Crystal, Space group, Theory, Remark, Formation energy from the elements [eV/atom]
Co5Ni2SiGe3, P-6m2, r2SCAN meta-GGA, doubtful: it includes the strain energy of another functional's geometry, -0.13
ordered Ga0.5Al0.5N, Cm, DFT (PBE), -, -0.90